Computed values

Ba₂InSi (Amm2, orthorhombic); DFT (r2SCAN); states at the Fermi level 0.52 per eV per atom
Ni₈Rh₆Pt (P1̄, triclinic); DFT (r2SCAN); states at the Fermi level 1.01 per eV per atom
Sc₂FeGe₂ (Pbam, orthorhombic); DFT (r2SCAN); states at the Fermi level 0.45 per eV per atom
K₃CrPu₃S₈ (R3̄m, rhombohedral); r²SCAN+rVV10; states at the Fermi level 0.51 per eV per atom
Y₄MnGe₈ (Pmm2, orthorhombic); DFT (r2SCAN); states at the Fermi level 0.32 per eV per atom
La6GeBi2Te3 (C2/m); r²SCAN+rVV10; states at the Fermi level 0.38 per eV per atom
Au7Al5 (C2/m); DFT (r2SCAN); states at the Fermi level 0.28 per eV per atom
LaGeSi (Imma, orthorhombic); DFT (r2SCAN); states at the Fermi level 0.47 per eV per atom
CaRh2As2 (P4/nmm); DFT (r2SCAN); states at the Fermi level 0.52 per eV per atom
Ta₂Mo₃ (P4/mmm, tetragonal); DFT (r2SCAN); states at the Fermi level 0.47 per eV per atom
Y₆RhZn (I4/mmm, tetragonal); DFT (r2SCAN); states at the Fermi level 0.73 per eV per atom
GaAlGe (F4̄3m, cubic); DFT (r2SCAN); states at the Fermi level 0.17 per eV per atom
BaCaRu2Si2 (P4mm); DFT (r2SCAN); states at the Fermi level 0.49 per eV per atom
Mg₃Pd₄Pt₃P₂ (Cmmm, orthorhombic); DFT (r2SCAN); states at the Fermi level 0.29 per eV per atom
Ni2Rh9Pt (P4/mmm); DFT (r2SCAN); states at the Fermi level 1.11 per eV per atom
Sb₃O₂S₂ (C2/m, monoclinic); r²SCAN+rVV10; states at the Fermi level 0.26 per eV per atom